DFT results

When rhombohedral BaRh$_2$Ga (R$\bar{3}$m) is calculated with r2SCAN, the DOS(E$_F$) is 0.78 per eV per atom.

We ran r²SCAN+rVV10 on orthorhombic NbNiTe$_5$ (Cmcm) and found that its DOS(E$_F$) is 0.27 per eV per atom.

When orthorhombic Ba$_3$RhZn (Pmmn) is calculated with r²SCAN+rVV10, the DOS(E$_F$) is 1.02 per eV per atom.

We ran r²SCAN+rVV10 on tetragonal CaLaSe$_2$ (I4$_1$/amd) and found that its DOS(E$_F$) is 0.39 per eV per atom.

When Sc5Mg4Ti (P4/mmm) is calculated with r2SCAN, the DOS(E$_F$) is 0.78 per eV per atom.

When orthorhombic TaPd$_5$Pt$_6$ (Immm) is calculated with r2SCAN, the DOS(E$_F$) is 1.05 per eV per atom.

When rhombohedral SrPdZn$_2$ (R3m) is calculated with r2SCAN, the DOS(E$_F$) is 0.47 per eV per atom.

We ran r2SCAN on trigonal Sc$_3$CoIr$_2$ (P$\bar{3}$m1) and found that its DOS(E$_F$) is 0.27 per eV per atom.

When rhombohedral Y$_4$Pd$_2$Zn (R$\bar{3}$m) is calculated with r2SCAN, the DOS(E$_F$) is 0.61 per eV per atom.

We ran r2SCAN on orthorhombic SmIr$_2$B$_2$ (Fddd) and found that its DOS(E$_F$) is 0.40 per eV per atom.

When tetragonal Ta$_5$GaSi$_2$ (I4/mcm) is calculated with r2SCAN, the DOS(E$_F$) is 0.20 per eV per atom.

We ran r2SCAN on tetragonal Ca$_2$Cu$_3$AgGe$_4$ (P$\bar{4}$m2) and found that its DOS(E$_F$) is 0.35 per eV per atom.

We ran r2SCAN on tetragonal ScZr$_2$Pd$_9$ (P4/mmm) and found that its DOS(E$_F$) is 0.11 per eV per atom.

We ran r2SCAN on Zr5Pd (P4/mmm) and found that its DOS(E$_F$) is 1.04 per eV per atom.

We ran r2SCAN on triclinic Zr$_3$InN (P$\bar{1}$) and found that its DOS(E$_F$) is 0.47 per eV per atom.

When Y5ZnBi2 (Pnma) is calculated with r²SCAN+rVV10, the DOS(E$_F$) is 0.42 per eV per atom.